r2SCAN+rVV10 run on amorphous SiO2 with 4.1 OH per nm², etch step (*O)2SiF(OH) + HF(g) + NH3(g) → (*O)SiF2(OH) + *OH + NH3(g) (HF breaking the Si-O back bond, with NH3 as the proton's relay), at a site where one Si atom starts bonded to F at 1.59, O at 1.59, O at 1.61, O at 1.63 Å, 1.45 nm² cell (remark: not checked against measurements; a better way to the gas may need less; one patch of a glass that a learned potential made; one site of one small amorphous model; the reference surface relaxed to a lower form; the surface is metastable, as it has a lower form) finished: desorption energy of the gaseous product = 0.81 eV
rev-vdW-DF2//r2SCAN+rVV10 run on Si(001)-(2×1):Cl, reaction PH3(g) + Cl* → PH2* + HCl(g) (exchange with a surface group; the two bonds swap partners) at a surface Si atom, surface cell area 2.36 nm² (remark: not checked against measurements; includes a rearrangement after desorption) finished: desorption energy of the gaseous product = -0.29 eV
r2SCAN+rVV10 run on otherwise clean Si(001)-(2×1) with one subsurface Ge atom directly below the reaction site, reaction H* + H* → H2(g) (recombinative desorption) at neighbouring atoms of two dimers in one row (Si-H and Si-H), surface cell area 2.36 nm² (remark: not checked against measurements; a bare dimer is flat rather than buckled in some state; includes a rearrangement after desorption) finished: desorption energy of the gaseous product = -0.16 eV
rev-vdW-DF2//r2SCAN+rVV10 run on (110) surface of tungsten carrying 0.9 Br per nm² on the terrace, etch step *WBr3 + *Br → WBr4(g) (the W is an adatom, and takes Br from the terrace), surface unit cell of 1.13 nm² (remark: not checked against measurements; the open-shell product is less sure) finished: desorption energy of the gaseous product (from its lowest adsorbed form found) = 5.82 eV
rev-vdW-DF2//r2SCAN+rVV10 run on bixbyite-structure In2O3(111) fluorinated to 3.4 F per nm², ligand transfer F* + Si(CH3)3(NMe2) → NMe2* + SiF(CH3)3, which hands NMe2 to a top In atom (originally bonded to 3 O and 3 F), surface unit cell of 1.78 nm² (remark: not checked against measurements; includes a rearrangement after desorption; the product has a lower form) finished: desorption energy of the gaseous product = -0.25 eV
HSE06-D3(BJ)//r2SCAN+rVV10 run on β-Si3N4(0001) with 6.0 × 10¹⁴ NH2/cm² and 6.0 × 10¹⁴ NH/cm², etch step (*N)2SiF2 + HF(g) + iPrOH(g) → (*N)SiF3 + *NH + CH3(CH(CH3)(OH))(g) (HF breaking the Si-N back bond, with iPrOH as the proton's relay; once the site has reacted with 1 HF; the site also has a dative bond to *NH2), 1.50 nm² supercell (remark: not checked against measurements; a better way to the gas may need less) finished: desorption energy of the gaseous product = 0.53 eV
rev-vdW-DF2//r2SCAN+rVV10 run on (110) surface of niobium carrying 0.8 F per nm² on the terrace, etch step *NbF4 + *F → NbF5(g) (the Nb is an adatom, and takes F from the terrace), surface unit cell of 1.23 nm² (remark: not checked against measurements; its electronic state is in doubt; other bonds change too) finished: desorption energy of the gaseous product (from its lowest adsorbed form found) = 2.37 eV
HSE06-D3(BJ)//r2SCAN+rVV10 run on otherwise H-terminated 4H-SiC(0001) with bilayer steps, reaction SiH2Cl* + H* → SiH2* + HCl(g) (elimination from an adsorbed fragment; the group's Cl leaves with the other site's H, and its Si atom bonds to that site) at an atom of a step's edge and a top atom bonded to it (C-SiH2Cl and Si-H), surface cell area 2.62 nm² (remark: not checked against measurements) finished: desorption energy of the gaseous product = 0.28 eV
r2SCAN+rVV10 run on clean (0001) face of α-phase Al2O3, etch step *OH + *OH → *O + H2O(g) (H2O forming from OH and a neighbouring OH; once the site has reacted with 2 HBr), 1.37 nm² supercell (remark: not checked against measurements; the product is barely a minimum) finished: desorption energy of the gaseous product = 1.41 eV
r2SCAN+rVV10 run on (0001) surface of ruthenium carrying 8.9 F per nm² on the terrace, etch step *RuO + *F → RuOF(g) (the Ru is an adatom, and takes F from the terrace), surface unit cell of 1.01 nm² (remark: not checked against measurements; a structure isn't fully relaxed; the open-shell product is less sure) finished: desorption energy of the gaseous product = 4.57 eV
HSE06-D3(BJ)//r2SCAN+rVV10 run on H-terminated Si(001)-(2×1) with a subsurface Ga neighbour (one atom, just below the reaction site), reaction H* + H* → H2(g) (recombinative desorption) at neighbouring atoms of two dimers in one row (Si-H and Si-H), surface cell area 2.36 nm² (remark: not checked against measurements) finished: desorption energy of the gaseous product = 0.08 eV
RPBE//r2SCAN+rVV10 run on (111) surface of silver carrying 3.5 Br per nm² on the terrace, etch step *AgBr + *Br → AgBr2(g) (the Ag is an adatom, and takes Br from the terrace), surface unit cell of 1.15 nm² (remark: not checked against measurements; the open-shell product is less sure) finished: desorption energy of the gaseous product = 1.48 eV, desorption energy of the gaseous product (from its lowest adsorbed form found) = 1.87 eV